{"compound": "clean (0001) surface of ruthenium", "system": "band of the antisymmetric N-C stretch of CH3 bonded to N (mixed with the rock of CH3 bonded to N; one mode per cell) at the reacting site before the step NMe2* + H* → HNMe2 (earlier: HNMe2 dissociates at a bond to H), 1.0 nm² surface cell", "method": "PBEsol", "remark": "not checked against measurements", "I_IR per cell (E ⊥ surface) [km/mol]": 0.1}
{"compound": "amorphous In-Ga-Zn oxide (In:Ga:Zn = 2:1:3)", "system": "O atom (neighbours Ga at 1.84 Å (which has 4 O), Zn at 2.00 Å (5 O), Zn at 2.05 Å (4 O), Ga at 2.14 Å (5 O)), defect-free, quenched sample 7", "method": "HSE06 ΔSCF on r²SCAN geometries", "remark": "not checked against measurements; a learned potential made the glass", "O 1s core-level shift (CLS) from the mean O binding energy in the pristine film [eV]": -0.46}
{"compound": "amorphous InGaO_x (In/Ga = 1/1)", "system": "O atom (bonded to 3 In and 1 Ga; 3.15 Å from the defect) at an O vacancy holding two H (charge 0; as two H on metals; the missing O was bonded to 3 In and 1 Ga; nearest metals In at 1.9 Å, In at 2.1 Å, Ga at 2.4 Å, In at 2.5 Å and In at 3.9 Å)", "method": "LAK on r²SCAN geometries", "remark": "such values missed their lab check; a learned potential made the glass", "NQCC C_Q for ¹⁷O [MHz]": -2.22}
{"compound": "gallium arsenide", "system": "pair made of a boron dopant on a gallium site and a gallium-site vacancy, charge 0, spin 3/2, about Cs symmetry, nucleus: B with 4 As at 2.13 to 2.16 Å, part of the defect, 2.13 Å from the atom with the most spin", "method": "PBEsol on HSE06 geometries", "remark": "the ground state is unsure; not a gapped ground state in this method", "a_iso(¹¹B) [MHz]": -0.42, "¹¹B anisotropic hyperfine constant b (A∥ = a + 2b) [MHz]": 0.42, "e²qQ/h for ¹¹B [MHz]": -0.23, "Voronoi atomic spin population ρ [electrons]": 0.020}
{"compound": "Mo/o-HfO2/Mo stack in short circuit ((001)-oriented Pca2_1 film, (110)-oriented metal)", "system": "10 cation planes thick, bcc Mo strained to fit the film, abrupt single-domain model, polarization counted from cubic fluorite, at the interface that the polarization points toward", "method": "r²SCAN+rVV10", "remark": "not checked against measurements", "interfacial separation (outermost film cations to first electrode plane) [Å]": 2.58, "corrugation of the electrode plane nearest the film [Å]": 0.39, "net charge of the nearer electrode half by Bader partitioning, normalised to interface area [e/nm²]": -0.23, "⟨q_Bader⟩ of the film's outermost O atoms [e]": -1.26, "largest outward offset of the film's O from its terminal cation layer [Å]": 0.85}
{"compound": "rock salt GaN with Be on 12.5% of the cation sites and Ge on 12.5% of the cation sites", "system": "stress-free, one quasi-random Ga36Be6Ge6N48 cell", "method": "HSE06 on r²SCAN+rVV10 geometries", "remark": "this method missed its lab check", "calculated E_g (counting any defect levels) [eV]": 2.21}
{"compound": "germanium", "system": "phosphorus-vacancy complex, at the measured lattice, charge -2, spin 1/2, about Cs symmetry, nucleus: Ge with 4 Ge at 2.46 to 2.53 Å, 2.53 Å from the atom with the most spin, mean of 2 alike", "method": "PBEsol on HSE06 geometries", "remark": "probably depends on the cell's size; sensitive to the k-mesh; the isotropic part lacks core polarization", "a_iso(⁷³Ge) [MHz]": -21.2, "anisotropic ⁷³Ge hyperfine coupling constant b (A∥ = a + 2b) [MHz]": -2.65}
{"compound": "sinoite (disilicon dinitride oxide)", "system": "cobalt dopant on a silicon site, spin state with total moment 5 μB for defect charge 0 and 4 μB for defect charge -1", "method": "HSE06 + one-dimensional multiphonon theory", "remark": "other routes probably dominate; such values missed their lab check badly, and real capture can be far faster", "σ_p (direct multiphonon, 300 K, q = -1) [cm²]": 1.5e-16, "σ_p (direct multiphonon, 150 K, q = -1) [cm²]": 2.3e-16, "σ_p (direct multiphonon, 450 K, q = -1) [cm²]": 1.3e-16, "hole capture coefficient C_p at room temperature by direct multiphonon capture, initial charge state -1 [cm³/s]": 1.1e-09, "E_a of the hole-capture cross-section σ_p(T) around 300 K (initial charge state q = -1) [eV]": -0.01}
{"compound": "a-InGaZnO (In:Ga:Zn = 3:1:1)", "system": "O atom (bonded to 1 In, 1 Ga and 1 Zn; 3.61 Å from the defect) at an O vacancy holding two H (charge 0; as two H on metals; the missing O was bonded to 2 In and 1 Ga; nearest metals In at 1.8 Å, Ga at 2.0 Å, In at 2.9 Å, Zn at 3.1 Å and In at 3.3 Å)", "method": "HSE06 on r²SCAN geometries", "remark": "such values missed their lab check; a learned potential made the glass; includes a lasting rearrangement of the glass", "NQCC C_Q for ¹⁷O [MHz]": 5.50}
{"compound": "amorphous InGaO_x (In/Ga = 1/2)", "system": "Ga atom (bonded to 4 O and 1 H; to 5 O without the defect; 1.72 Å from the defect) at an O vacancy with one H 3.6 Å away (charge -1; as H on metal; the missing O was bonded to 1 In and 2 Ga; the metals nearest to the vacant site are In at 1.5 Å, Ga at 1.7 Å, In at 2.5 Å, Ga at 3.0 Å and Ga at 3.3 Å)", "method": "r2SCAN", "remark": "such values missed their lab check; a learned potential made the glass; metals trap two of the electrons, and in HSE06 such forms are almost never as stable as charge +1", "nuclear quadrupole coupling constant C_Q of ⁷¹Ga [MHz]": 13.3, "quadrupolar asymmetry parameter η_Q": 0.47}
{"compound": "Ge(OH)3-OH(aq) hydrolysis via Ge–O scission", "system": "3 additional explicit water molecules, pure water, associative mechanism", "method": "r²SCAN-D4/SMD//B3LYP-D4", "remark": "this method missed its lab check", "Gibbs free energy of the reactant complex relative to the separated reactants at 25 °C [kJ mol⁻¹]": 8.6, "relative Gibbs energy of TS1 (Ge-O formation, 25 °C, separated reactants taken as zero) [kJ mol⁻¹]": 29.1, "ΔG for forming the first intermediate, an adduct, from the separate reactants at 25 °C [kJ mol⁻¹]": 24.4, "relative Gibbs energy of the adduct INT2 (25 °C, separated reactants as zero) [kJ mol⁻¹]": 44.1, "ΔG(INT3, adduct) vs. separated reactants at 25 °C [kJ mol⁻¹]": 25.9, "relative Gibbs energy of the post-reaction complex (25 °C, separated reactants as zero) [kJ mol⁻¹]": 6.3}
{"compound": "H–I bond cleavage (HI* → H* + I*) on the O-covered (14.5 atoms/nm²) Si termination of tetragonal MoSi2(112)", "system": "supercell area of 1.24 nm²", "method": "harmonic transition-state theory on optB88-vdW//rev-vdW-DF2", "remark": "the same calculation in rev-vdW-DF2 missed its lab check on clean surfaces' barriers; the surface itself rearranges; the layer rearranges into a lower form than its reference; the layer has a lower arrangement that the search missed; may include a further rebuilding of the surface", "log10 k_b (s⁻¹ per site, unit coverages) at 300 °C": -8.1}